Formula, System, Theory, Cubic anharmonic force as a percentage of the harmonic force at classical thermal displacements, Percentage contribution of four-phonon processes to the scattering of heat-carrying phonons, Percentage contribution of tunneling to thermal conductivity
monoclinic GeP, at 600 K, r2SCAN+rVV10, 20, 14, 1